Computed values

r2SCAN+rVV10 gives the TlAlF$_4$(001)/CaWO$_4$(001) interface an interface separation energy of 0.194 J m-2, a shortest interatomic distance across the interface of 3.09 Å and a dipole potential step across the interface of -0.306 eV.
r2SCAN with HSE06 band edges gives an Ag$_3$Al gate on a-HfSiO$_4$ (remark: a learned potential made the glass; doubtful) a Schottky barrier to the valence band of 4.66 eV.
r2SCAN+rVV10 with HSE06 band edges gives the K$_2$SO$_4$(001)/Si(100) interface, fit 2 a VBO (K$_2$SO$_4$ relative to Si) of -4.11 eV and a CBO (K$_2$SO$_4$ relative to Si) of 2.35 eV.
r2SCAN+rVV10 with HSE06 band edges gives the LiOH(001)/SrBi$_2$Ta$_2$O$_9$(100) interface a VBO (LiOH relative to SrBi$_2$Ta$_2$O$_9$) of -0.331 eV and a CBO (LiOH relative to SrBi$_2$Ta$_2$O$_9$) of 2.12 eV.
r²SCAN predicts that LiTiAl$_6$ [Fm-3m, cubic] has an elastic shear modulus of 63 GPa and an E-modulus of 156 GPa.
r2SCAN+rVV10 with HSE06 band edges gives HoRh(110) on a Mg$_2$NF(101) substrate (remark: this method failed a lab check: a barrier's change between two metals on one substrate; 4f levels left out) a Schottky barrier to the conduction band of 1.76 eV and a Schottky barrier to the valence band of 1.91 eV.
r2SCAN+rVV10 predicts that R-3m Ti5Al2C3(0001) on Pm-3n Cr3Si(111) has an interface separation energy of 4.75 J m-2, a shortest interatomic distance across the interface of 2.53 Å and a work function of Ti$_5$Al$_2$C$_3$ minus that of Cr$_3$Si of 0.0215 eV.
r2SCAN+rVV10 gives the Ti$_2$GaN(0001)/bcc W(111) interface an interface separation energy of 4.60 J m-2, a shortest interatomic distance across the interface of 2.48 Å and a work function of Ti$_2$GaN minus that of W of 0.596 eV.